the tetragonal dimolybdenum boride(321) surface (space group No. 140) was studied in r²SCAN, where its surface energy γ equals 3.27 J m-2. the tetragonal barium copper telluride BaCuTe2(113) surface (space group No. 129) was studied in r2SCAN+rVV10, where its surface energy γ equals 0.47 J m-2.